First-principles data

## orthorhombic YNbO8Te2 (space group #64)
r2SCAN results
electron DOS mass m_de: 6.8 m0
effective density of states for electrons at T = 300 K: 4.5e+20 per cm³
energy separation to the next conduction band: 0.00 eV
hole mass: 2.0 m0
hole density-of-states effective mass: 2.7 m0
effective density of states at the valence band edge at 300 K: 1.1e+20 per cm³

## monoclinic Np2CeRb2S6 (space group #12)
r2SCAN+rVV10 results
electron DOS mass m_de: 2.9 m0
effective density of states for electrons at T = 300 K: 1.2e+20 per cm³
energy of the next same-spin conduction band above the lowest conduction band: 0.03 eV
separation between the spin-up and spin-down conduction band minima: 0.77 eV
hole mass: 7.6 m0
hole density-of-states effective mass: 9.0 m0

## orthorhombic SnAg2SrSe4 (space group #23)
r2SCAN+rVV10 results
electron DOS mass m_de: 0.27 m0
effective density of states for electrons at T = 300 K: 3.6e+18 per cm³
energy separation to the next conduction band: 1.35 eV
hole mass: 0.35 m0
hole density-of-states effective mass: 0.38 m0
effective density of states at the valence band edge at 300 K: 5.9e+18 per cm³

## trigonal PdMn2I6 (space group #162)
r2SCAN+U+rVV10 results
electron DOS mass m_de: 7.5 m0
effective density of states for electrons at T = 300 K: 5.1e+20 per cm³
energy of the next same-spin conduction band above the lowest conduction band: 0.00 eV
hole mass: 4.0 m0
hole density-of-states effective mass: 6.3 m0
effective density of states at the valence band edge at 300 K: 4e+20 per cm³

## KSnAsS5 (space group Pbam)
r2SCAN+rVV10 results
electron DOS mass m_de: 2.9 m0
effective density of states for electrons at T = 300 K: 1.3e+20 per cm³
energy separation to the next conduction band: 0.00 eV
hole mass: 2.6 m0
hole density-of-states effective mass: 3.7 m0
effective density of states at the valence band edge at 300 K: 1.8e+20 per cm³

## Dy2Mo2O7 (space group I41/a)
r2SCAN+U results
electron DOS mass m_de: 1.1 m0
effective density of states for electrons at T = 300 K: 2.9e+19 per cm³
energy of the next same-spin conduction band above the lowest conduction band: 0.39 eV
separation between the spin-up and spin-down conduction band minima: 1.26 eV
hole mass: 1.9 m0
hole density-of-states effective mass: 3.6 m0

## Tl2O (space group R-3m)
r2SCAN+rVV10 results
electron DOS mass m_de: 0.80 m0
effective density of states for electrons at T = 300 K: 1.8e+19 per cm³
energy separation to the next conduction band: 0.18 eV
hole mass: 0.40 m0
hole density-of-states effective mass: 3.9 m0
effective density of states at the valence band edge at 300 K: 1.9e+20 per cm³

## monoclinic Ti3Zn2MgO8 (space group #12)
r2SCAN+U results
electron DOS mass m_de: 1.7 m0
effective density of states for electrons at T = 300 K: 5.8e+19 per cm³
energy of the next same-spin conduction band above the lowest conduction band: 0.07 eV
hole mass: 8.3 m0
hole density-of-states effective mass: 6.6 m0
effective density of states at the valence band edge at 300 K: 4.3e+20 per cm³

## monoclinic YCeNa2Se4 (space group #10)
r2SCAN+rVV10 results
electron DOS mass m_de: 0.71 m0
effective density of states for electrons at T = 300 K: 1.5e+19 per cm³
energy of the next same-spin conduction band above the lowest conduction band: 0.02 eV
separation between the spin-up and spin-down conduction band minima: 0.09 eV
hole density-of-states effective mass: 15 m0
effective density of states at the valence band edge at 300 K: 1.5e+21 per cm³

## monoclinic C7H4ClFO (space group #14)
r2SCAN+rVV10 results
electron DOS mass m_de: 12 m0
effective density of states for electrons at T = 300 K: 9.9e+20 per cm³
energy separation to the next conduction band: 0.00 eV
hole mass: 3.7 m0
hole density-of-states effective mass: 5.1 m0
effective density of states at the valence band edge at 300 K: 2.9e+20 per cm³

## monoclinic UKCsS3 (space group #15)
r2SCAN+rVV10 results
electron DOS mass m_de: 9.5 m0
effective density of states for electrons at T = 300 K: 7.4e+20 per cm³
energy of the next same-spin conduction band above the lowest conduction band: 0.10 eV
separation between the spin-up and spin-down conduction band minima: 0.89 eV
hole mass: 14 m0
hole density-of-states effective mass: 7.3 m0

## orthorhombic GaScNiO4 (space group #74)
r2SCAN+U results
electron DOS mass m_de: 0.46 m0
effective density of states for electrons at T = 300 K: 7.9e+18 per cm³
energy of the next same-spin conduction band above the lowest conduction band: 0.60 eV
hole mass: 2.0 m0
hole density-of-states effective mass: 4.6 m0
effective density of states at the valence band edge at 300 K: 2.4e+20 per cm³